Calculated properties

SCAN0 predicts that GeSi3 (Pmmn) has a theoretical electronic band gap of 1.8 eV.
MACE-MPA-0 (machine-learned potential) predicts that BaPdSiGe2 (No. 107) (biaxial ε_∥ = +2%, (100) plane) has an energy difference ΔE with respect to the unstrained lattice of 6.031 meV/atom and an average in-plane stress (tensile positive) of 2.155 GPa.